With DFT-r2SCAN, we obtain for Sr2Cu(OH)6 (space group P21/c) a shear modulus G of 33.9 GPa, a Young's modulus E of 86.4 GPa, a Poisson's ratio of 0.28, a crystallographic density Dx of 3.98 g/cc, a K of 62.9 GPa and a universal anisotropy of 0.26.